Simulation summary

clean (110) surface of molybdenum, reaction MoO2Cl2 → MoOCl2* + O* at a full inhibitor layer of pinacolborane (bound by HBpin → BC6H12O2* + ½ H2; 2.6 per nm²), 1.54 nm² cell by rev-vdW-DF2//r²SCAN+rVV10 (remark: not checked against measurements; other bonds change too) -> final-state energy with products adsorbed, relative to reactants at infinite separation -3.49 eV
wurtzite CoO(0001) with 5.7 bridging OH per nm² (a model of native cobalt oxide), reaction C3H9OSi* + H2O → C3H10OSi + OH* at a full inhibitor layer of (dimethylamino)trimethylsilane (bound by SiMe3(NMe2) + H* → SiC3H9* + C2H7N; 2.8 per nm²), 1.40 nm² cell by HSE06-D3(BJ)//r²SCAN+rVV10 (remark: r2SCAN+rVV10 missed its lab check on layers' densities and losses) -> final-state energy with products adsorbed, relative to reactants at infinite separation -0.09 eV, ΔE, separated reactants → separated products 0.99 eV, overall reaction energy, separated reactants to separated products (annealed surface) 0.84 eV, by-product desorption energy 1.07 eV
bare Si-Co-Si-terminated CoSi2(111) surface, reaction [C6H6N]* + MoCl5 → Cl* + [C6H6N]MoCl4 at a full inhibitor layer of aniline (bound by aniline → C6H6N* + H*; 3.6 per nm²), less one molecule per cell,, 1.10 nm² cell by optB88-vdW//r²SCAN+rVV10 (remark: not checked against measurements) -> ΔE, separated reactants → separated products -0.06 eV
amorphous SiO2 with 4.1 F per nm², reaction MoOCl4 → MoOCl3* + Cl* (opening one of the surface's Si-O bonds), 1.45 nm² cell by r²SCAN+rVV10 (remark: not checked against measurements; one patch of a glass that a learned potential made; the slab has a lower form) -> final-state energy with products adsorbed, relative to reactants at infinite separation -0.48 eV
(2×2) oxygen-covered Ru(0001) surface (¼ ML in threefold hcp sites), reaction HfCp(NMe2)3 → C11H22HfN3* + H* (by C-H scission, on the surface's metal atoms; HfCp(NMe2)3 = (cyclopentadienyl)tris(dimethylamido)hafnium), 1.01 nm² cell by r²SCAN+rVV10 (remark: not checked against measurements) -> energy of the adsorbed products relative to the separated reactants, with surface annealing -2.53 eV
W(110), with half a layer of O in threefold hollows (2×1), reaction [C6H6N]* + HfCl4 → Cl* + [C6H6N]HfCl3 at a full inhibitor layer of aniline (bound by aniline → C6H6N* + ½ H2; 3.5 per nm²), 1.70 nm² cell by r²SCAN+rVV10 (remark: not checked against measurements) -> ΔE, separated reactants → separated products 0.72 eV
clean (111) surface of copper, reaction Hf(NMe2)4 → Hf(NMe2)3* + NMe2* (Hf(NMe2)4 = tetrakis(dimethylamido)hafnium) at a full inhibitor layer of 1,3-diisopropylimidazol-2-ylidene (bound by IiPr → IiPr*; 1.3 per nm²), 1.48 nm² cell by rev-vdW-DF2//r²SCAN+rVV10 (remark: not checked against measurements; the inhibitors move aside, over an unknown barrier) -> final-state energy with products adsorbed, relative to reactants at infinite separation 1.27 eV
amorphous MoO3, OH coverage 4.1 nm⁻² (native MoOx model), reaction O-H* + Ru(EtCp)2 → O-Ru(EtCp)* + EtCpH (Ru(EtCp)2 = bis(ethylcyclopentadienyl)ruthenium) at a full inhibitor layer of bis(dimethylamino)dimethylsilane (bound by SiMe2(NMe2)2 + H* → SiC4H12N* + C2H7N; 2.0 per nm²), 1.46 nm² cell by HSE06-D3(BJ)//r²SCAN+rVV10 (remark: not checked against measurements; a structure isn't fully relaxed; one patch of a glass that a learned potential made) -> ΔE, separated reactants → separated products 1.07 eV
bare (100) face of TiN, reaction Si2Cl6 → Si(SiCl3)Cl2* + Cl* at a full inhibitor layer of aniline (bound by aniline → C6H6N* + ½ H2; 4.5 per nm²), 1.78 nm² cell by r²SCAN+rVV10 (remark: not checked against measurements) -> final-state energy with products adsorbed, relative to reactants at infinite separation 0.92 eV
wurtzite-phase ZnO(0001) hydroxylated to a coverage of 5.6 bridge-bonded OH per nm², reaction O-[C3H9Si]* + HfCl4 → O-HfCl3* + [C3H9Si]Cl at a full inhibitor layer of (dimethylamino)trimethylsilane (bound by SiMe3(NMe2) + H* → SiC3H9* + C2H7N; 2.8 per nm²), less one molecule per cell,, 1.44 nm² cell by r²SCAN+rVV10 (remark: not checked against measurements; other bonds change too; the polar slab has an unscreened field) -> final-state energy with products adsorbed, relative to reactants at infinite separation -1.69 eV, ΔE, separated reactants → separated products -1.55 eV
bare amorphous HfO2, reaction Ru(tmm)(CO)3 → RuC7H6O3* (in which its C bonds to the surface's O; Ru(tmm)(CO)3 = tricarbonyl(trimethylenemethane)ruthenium), 1.19 nm² cell by r²SCAN+rVV10 (remark: not checked against measurements; one patch of a glass that a learned potential made) -> final-state energy with products adsorbed, relative to reactants at infinite separation -1.52 eV
a-Al2O3 slab with 7.2 surface OH per nm², reaction O-[C8H11O2Si]* + MoO2Cl2 → O-MoOCl2(O[C8H11O2Si])* at a full inhibitor layer of trimethoxy(phenyl)silane (bound by SiPh(OMe)3 + H* → SiC8H11O2* + CH4O; 1.8 per nm²), 1.11 nm² cell by HSE06-D3(BJ)//r²SCAN+rVV10 (remark: not checked against measurements; one patch of a glass that a learned potential made; the slab has a lower form) -> final-state energy with products adsorbed, relative to reactants at infinite separation -1.13 eV